| Compound | Space group | Case | Theory | Remark | Result |
|---|---|---|---|---|---|
| α-quartz silicon dioxide | - | Ga(Si)-N(O) pair, charge -1, spin 1/2, about C1 symmetry, nucleus: O with 2 Si at 1.60 to 1.62 Å, 2.68 Å from the atom with the most spin | r2SCAN on HSE06 geometries | - | ¹⁷O quadrupole coupling constant -5.02 MHz; net unpaired spin inside the atomic Voronoi polyhedron 0.007 electrons |
| monoclinic hafnium dioxide | - | Mn(Hf), charge -1, spin 2, about C1 symmetry, nucleus: O with 1 Mn at 1.88 Å and 2 Hf at 2.05 to 2.12 Å, 1.88 Å from the atom with the most spin | r2SCAN on HSE06 geometries | - | ¹⁷O quadrupole coupling constant -3.31 MHz; net unpaired spin inside the atomic Voronoi polyhedron 0.015 electrons |
| InGaZnO4 (indium gallium zinc oxide) | P2/m, no. 10 | Zn(Ga), Ga and Zn ordered in rows, charge 0, spin 1/2, about Cs symmetry, nucleus: O with 3 Zn at 1.98 to 1.99 Å and 1 Ga at 2.00 Å, 2.62 Å from the atom with the most spin | r2SCAN on HSE06 geometries | - | ¹⁷O quadrupole coupling constant -2.20 MHz; net unpaired spin inside the atomic Voronoi polyhedron 0.096 electrons |
| rutile TiO2 | P42/mnm | interstitial H next to interstitial H, charge +1, spin 1/2, about C1 symmetry, nucleus: O with 3 Ti at 1.87 to 2.03 Å, 2.03 Å from the atom with the most spin | r2SCAN on HSE06 geometries | this charge is never the stable one; the sign means little, as η is near 1 | ¹⁷O quadrupole coupling constant 1.21 MHz |